α-quartz SiO2(10-10) with 7.6 × 10¹⁴ vicinal silanols cm⁻², etch step (*O)2SiF2 + HCl(g) → (*O)SiClF2 + *OH (HCl breaking the Si-O back bond; once the site has reacted with 1 HF), 1.31 nm² cell | HSE06-D3(BJ)//r2SCAN+rVV10 with a ωB97M-V cluster correction (remark: r2SCAN+rVV10 missed its lab check on barriers) | energy barrier from the adsorbed reactants to the transition state 1.59 eV | ΔETS vs. isolated reactants 1.22 eV | back-reaction barrier 0.85 eV
hydroxylated α-Al2O3(0001), with 5.1 terminal OH and 5.1 bridging OH per nm², reaction O-H* + Si2Cl6 → O-Si(SiCl3)Cl2* + HCl (first ligand exchange; SiCl3 = trichlorosilyl), 1.37 nm² cell | r2SCAN+rVV10 (remark: this method missed its lab check on barriers; a higher saddle may lie on the way) | Ea (from the adsorbed state) 0.18 eV | ΔETS (vs. separated reactants) -0.41 eV | back-reaction barrier from the surface-bound products 0.70 eV | largest energy rise from any state to any later state along the reaction coordinate, including product desorption 0.30 eV